| formula | symmetry | system | method | volume per atom [Å^3/atom] |
|---|---|---|---|---|
| rhombohedral SiNH6F | R3m, #160 | - | PBEsol+D3 | 9.5 |
| cubic PdAl2 | Fm-3m, #225 | -1.5% equibiaxial strain in (110) | MEAM (force field) | 15.5 |
| Ca2CdZnSe4 | I-42m | - | r2SCAN meta-GGA | 30.3 |
| tetragonal TaMo2B2 | P4/mbm, #127 | - | DFT (PBEsol) | 11.6 |